Computed values

With r2SCAN0+SOC, we obtain for LuIn8As9 [Cm] (middle pair) a calculated widest gap near the Fermi level of 1.565 eV and a calculated gap between filled and empty levels of 1.565 eV.